Simulation summary

With DFT (LDA), we obtain for K2OsO2BrCl3 (Fmm2, No. 42) a highest zone-centre vibration of the computed cell of 939.3 cm⁻¹.
With rev-vdW-DF2, we obtain for KTlPdClBr3 (Pm, No. 6) a highest zone-centre vibration of the computed cell of 289.9 cm⁻¹.
Calculations on tetragonal tungstia (P4/nmm, No. 129) (under biaxial strain of -1.2% in the (100) plane) with DFT-PBEsol yield a highest zone-centre vibration of the computed cell of 1043 cm⁻¹, an energy relative to the unstrained cell of 3.225 meV/atom and a mean in-plane stress, positive in tension of -3.171 GPa.
Calculations on ScCu2Si2 (Fmmm, No. 69) with PET-OMat-S (machine-learned potential) yield a highest zone-centre vibration of the computed cell of 502.1 cm⁻¹.
Calculations on Cu2SnS3 (Cmc21) with DFT-r2SCAN yield a highest zone-centre vibration of the computed cell of 358.2 cm⁻¹.
Calculations on SnGeO2 (P2_1, No. 4) with DFT-HSE06 yield a highest zone-centre vibration of the computed cell of 514.8 cm⁻¹ and an energy of mixing from SnO and GeO in the P213 structure of -8.221 meV/atom.
With SevenNet-0 (machine-learned potential), we obtain for Co9AlGa2 (Immm, No. 71) a highest zone-centre vibration of the computed cell of 313.4 cm⁻¹ and an energy of mixing from Co3Al and Co3Ga in the Fm-3m structure of -5.562 meV/atom.
Calculations on Ba3SrSn2S8 (C2) with DFT-HSE06 yield a highest zone-centre vibration of the computed cell of 361.4 cm⁻¹ and an energy of mixing from Sr2SnS4 and Ba2SnS4 in the Ama2 structure of -1.517 meV/atom.